crystal	symmetry	case	theory	remark	result
BaAgO2	Cmmm	-	PBEsol	doubtful: it relaxed to a cell whose proportions differ from the given one's by over 8%	bulk elastic modulus 97 GPa
Rb₂LiTiCl₆	P3̄m1	(101̄0) slab, 12.1 Å film	SOGGA	-	net spin moment 0.10 μ_B/atom